With r²SCAN, we obtain for cubic boron arsenide (BAs) (No. 216) (under [221] uniaxial tensile stress) (remark: not checked against measurements) a nominal tensile strain at the stress maximum of 15 %.
With optB88-vdW, we obtain for P (Cmce) (black-phosphorus-type structure, axes a < c < b, in tension along [010], other stresses relaxed) (remark: not checked against measurements; in r2SCAN+rVV10 an instability sets in before the peak) a nominal tensile strain at the stress maximum of 11.2 %.
With PBEsol, we obtain for orthorhombic Ag₃Sn (No. 59) (Strukturbericht D0_a, b < c < a setting, stretched along [001] under uniaxial stress) (remark: not checked against measurements; in r2SCAN an instability sets in before the peak) a nominal tensile strain at the stress maximum of 18.6 %.
With r²SCAN, we obtain for SiC (P63mc) (wurtzite structure, in tension along [0001], other stresses relaxed) (remark: not checked against measurements) a nominal tensile strain at the stress maximum of 15 %.
With PBEsol, we obtain for cubic aluminium phosphide (AlP) (No. 216) (under [110] uniaxial tensile stress) (remark: not checked against measurements) a nominal tensile strain at the stress maximum of 20 %.
With optB88-vdW, we obtain for rhombohedral antimony tritelluride (Sb₂Te₃) (No. 166) (tetradymite structure, uniaxial tension along [21̄1̄0], other stresses relaxed) (remark: not checked against measurements; in r2SCAN+rVV10 an instability sets in before the peak) a nominal tensile strain at the stress maximum of 22.5 %.
With r²SCAN, we obtain for cubic barium fluoride (BaF₂) (No. 225) (C1 (fluorite) structure, fully relaxed tensile deformation in the [100] direction) (remark: not checked against measurements; in r2SCAN an instability sets in before the peak) a nominal tensile strain at the stress maximum of 50 %.
Calculations on cubic hafnium monocarbide (HfC) (No. 225) (under [110] uniaxial tensile stress) with RPBE (remark: not checked against measurements; in r2SCAN an instability sets in before the peak) yield a nominal tensile strain at the stress maximum of 27.5 %.
With r²SCAN, we obtain for MoSi2 (P6222) (C40 structure, in tension along [2-1-10], other stresses relaxed) (remark: not checked against measurements; treated as a metal, though r2SCAN gives it a small gap) a nominal tensile strain at the stress maximum of 17.5 %.
With r²SCAN, we obtain for tetragonal copper dialuminide (CuAl₂) (No. 140) (C16 crystal, stretched in the [110] direction, cell otherwise free to relax) (remark: not checked against measurements; the structure may change to another form before the highest stress; the functionals may not fail in the same way; in r2SCAN an instability sets in before the peak) a nominal tensile strain at the stress maximum of 25 %.
With PBEsol, we obtain for orthorhombic nickel trialuminide (NiAl₃) (No. 62) (Fe3C type, c < a < b setting, pulled along [100] with all other stress components zero) (remark: not checked against measurements) a nominal tensile strain at the stress maximum of 12.5 %.